First-principles data

r²SCAN+rVV10 run on ZrAu₂ in I4/mmm finished: electronic density of states near the Fermi level (within about 0.2 eV) = 0.538 states/eV per atom, Fermi velocity averaged over the Fermi surface = 2.599 10⁵ m/s
HSE06 run on Al5Si in Cmmm (remark: doubtful: it includes the strain energy of another functional's geometry) finished: heat of formation = 0.10 eV atom⁻¹
HSE06 run on Ti₄PdAu in Cmmm finished: calculated Eg = 0.00 eV
MACE-MPA-0 (machine-learned potential) run on AgCuZnGeTe₄ in I4̄, +1.5% biaxial strain in the (001) plane finished: E(ε) − E(0) = 1.634 meV per atom, average in-plane stress (σxx + σyy)/2 (tensile > 0) = 0.582 GPa
HSE06 run on KSnP in R3m finished: calculated Eg^dir = 1.548 eV, harmonic mean of the directional hole effective masses = 0.431 m_0
r²SCAN+rVV10 run on CuC2N2S2 in P-1 finished: magnetic moment per atom = 0.00 μB/atom
r2SCAN run on NiPbF₆ in R3̄ finished: heat of formation = -2.16 eV atom⁻¹
r²SCAN+D4 run on AuPS₂ in Pm finished: heat of formation = -0.21 eV atom⁻¹
PBEsol run on ZnAlBiTe in R3m finished: bulk elastic modulus = 45 GPa
MACE-MPA-0 (machine-learned potential) run on Ca₂PdAu in Immm finished: cell volume per atom = 23.1 Å^3/atom
PBEsol run on ordered CdGe₀.₅Si₀.₅P₂ in I4̄ finished: heat of formation = -0.16 eV atom⁻¹
PET-OMat-S (machine-learned potential) run on MgAu₅Al in P4/mmm finished: elastic constant C44 = 40.60 GPa, VRH Poisson's ratio = 0.385, speed of sound (longitudinal, polycrystalline) = 3.261 km/s, transverse acoustic velocity vT in polycrystalline form = 1.411 km/s, Debye temperature from elastic wave velocities = 180.5 K
r2SCAN run on BaEuIr2Ge6 in Amm2 finished: cell volume per atom = 20.5 Å^3/atom
PET-OMat-S (machine-learned potential) run on WPtAg in P4/nmm, +1.2% biaxial strain in the (001) plane (remark: without LO-TO splitting) finished: ω_max(Γ) = 199 cm⁻¹
r²SCAN+rVV10 run on zirconium trisulphide in P2₁/m, +0.75% uniaxial strain along [100] finished: cell volume per atom = 21.0 Å^3/atom
HSE06 run on CuIn₃P₂S₂ in P4̄m2 finished: calculated Eg = 1.08 eV
DD-RSH-CAM run on BiCuO₂ in P6₃/mmc, on the lattice of YCuO2 finished: calculated Eg^dir = 3.410 eV
mBEEF run on MgLu₂HfO₆ in R3 finished: calculated Eg^dir = 5.544 eV
PBEsol run on ordered K₀.₅Na₁.₅CuAs in Pm finished: speed of sound (longitudinal, polycrystalline) = 3.712 km/s, transverse acoustic velocity vT in polycrystalline form = 2.036 km/s, Debye temperature from elastic wave velocities = 240.2 K
PBEsol run on PtSi in C2/m finished: resistivity ρ at 300 K = 8.0 micro-ohm cm [experiment: PtSi (phase not stated): resistivity = 28 μΩ cm (single crystal, high-purity bulk)]
HSE06 run on VFe₄AlSi₂ in R3̄m, -2.25% biaxial strain in the (10-10) plane (remark: without LO-TO splitting) finished: ω_max(Γ) = 436 cm⁻¹
SevenNet-0 (machine-learned potential) run on TiNb₂Si₂C₅ in P3m1 finished: shear modulus (VRH average) = 54.07 GPa, isotropic Young's modulus in the Voigt–Reuss–Hill (VRH) scheme = 149.6 GPa, elastic constant C11 = 309.0 GPa, elastic constant C12 = 162.4 GPa, elastic constant C13 = 156.8 GPa, elastic constant C33 = 347.3 GPa
WC run on CaAg₃Ga₂ in Cmmm finished: calculated Eg = 0.00 eV
HSE06 run on WC-type zirconium monotelluride, -0.75% uniaxial strain along [11-20] finished: calculated Eg = 0.00 eV